First-principles data

Crystal	System	Method	Remark	Result
interstitial O2 in amorphous In-Ga-O (In:Ga = 1:1)	sites beside voids, averaged	HISS + transition-state theory with r2SCAN prefactors	a learned potential made the glass; not checked against measurements; only 4 of 8 sites gave a value; it may sooner change its charge at most sites; a lower hop is often missed; one hop doesn't show how mobile it is	log10 of the lowest-barrier hop rate per second for O2 migration, charge 0, at 100 °C -25.6; log10 of the lowest-barrier hop rate per second for O2 migration, charge 0, at 250 °C -14.8; log10 of the lowest-barrier hop rate per second for O2 migration, charge 0, at 400 °C -8.7
interstitial O2 in low-density a-InGaZnO4 (5.53 g/cm³)	sites beside voids, averaged	HISS + transition-state theory with r2SCAN prefactors	a learned potential made the glass; not checked against measurements; it may sooner change its charge at most sites; a lower hop is often missed; one hop doesn't show how mobile it is	log10 of the lowest-barrier hop rate per second for O2 migration, charge 0, at 100 °C -11.3; log10 of the lowest-barrier hop rate per second for O2 migration, charge 0, at 250 °C -4.9; log10 of the lowest-barrier hop rate per second for O2 migration, charge 0, at 400 °C -1.4
H_O (one H on an O site) in amorphous In-Ga-Mg oxide with In:Ga:Mg = 1:1:1	averaged over sites	HSE06 + transition-state theory with r2SCAN prefactors	a learned potential made the glass; not checked against measurements	log10 of the hop rate (s⁻¹) for the lowest-barrier jump of metal-bound H to form a hydroxyl, charge state +1, 100 °C -0.6; log10 of the hop rate (s⁻¹) for the lowest-barrier jump of metal-bound H to form a hydroxyl, charge state +1, 250 °C 3.3; log10 of the hop rate (s⁻¹) for the lowest-barrier jump of metal-bound H to form a hydroxyl, charge state +1, 400 °C 5.6
interstitial H in amorphous In-Ga-Sn-Zn oxide (In:Ga:Sn:Zn = 2:1:1:2)	mean over sites	DD-PBE0 + transition-state theory with r2SCAN prefactors	a learned potential made the glass; not checked against measurements; in r2SCAN it would probably ionise first at some sites	log₁₀ Γ (Γ in s⁻¹), minimum-barrier H hop between metal sites, charge -1, T = 100 °C 0.3; log₁₀ Γ (Γ in s⁻¹), minimum-barrier H hop between metal sites, charge -1, T = 250 °C 4.0; log₁₀ Γ (Γ in s⁻¹), minimum-barrier H hop between metal sites, charge -1, T = 400 °C 6.1
a-Ga-Zn-O (Ga:Zn = 1:2) containing an F_i defect	averaged over sites	DD-PBE0 + transition-state theory with r2SCAN prefactors	a learned potential made the glass; not checked against measurements; a lower hop is often missed; one hop doesn't show how mobile it is	log10 of the F jump frequency per second via the lowest-barrier path, q = -1, at 100 °C 1.2; log10 of the F jump frequency per second via the lowest-barrier path, q = -1, at 250 °C 4.6; log10 of the F jump frequency per second via the lowest-barrier path, q = -1, at 400 °C 6.5
V_O in a-In-Ga-Zn-O (In:Ga:Zn = 1:4:1)	averaged over sites	DD-PBE0 + transition-state theory with r2SCAN prefactors	a learned potential made the glass; not checked against measurements; in r2SCAN it would probably ionise first at most sites; a larger cell would probably lower r2SCAN's barrier at most sites	log10 of the vacancy hop rate (s⁻¹), lowest-barrier hop, charge state 0, 100 °C -13.1; log10 of the vacancy hop rate (s⁻¹), lowest-barrier hop, charge state 0, 250 °C -5.3; log10 of the vacancy hop rate (s⁻¹), lowest-barrier hop, charge state 0, 400 °C -1.0
H-occupied O vacancy in amorphous In-Sc oxide with In:Sc = 5:1	averaged over sites	HISS + transition-state theory with r2SCAN prefactors	a learned potential made the glass; not checked against measurements; in r2SCAN it would probably ionise first at some sites	log10 of the hop rate (s⁻¹) for the lowest-barrier jump of metal-bound H to form a hydroxyl, charge state +1, 100 °C -8.0; log10 of the hop rate (s⁻¹) for the lowest-barrier jump of metal-bound H to form a hydroxyl, charge state +1, 250 °C -2.0; log10 of the hop rate (s⁻¹) for the lowest-barrier jump of metal-bound H to form a hydroxyl, charge state +1, 400 °C 1.5
F on O's site in amorphous Ga-Zn oxide (Ga:Zn = 2:1)	mean over sites	HSE06 + transition-state theory with r2SCAN prefactors	a learned potential made the glass; not checked against measurements; a lower hop is often missed; one hop doesn't show how mobile it is	log10 of the F jump frequency per second via the lowest-barrier path, q = +1, at 100 °C -8.1; log10 of the F jump frequency per second via the lowest-barrier path, q = +1, at 250 °C -2.0; log10 of the F jump frequency per second via the lowest-barrier path, q = +1, at 400 °C 1.3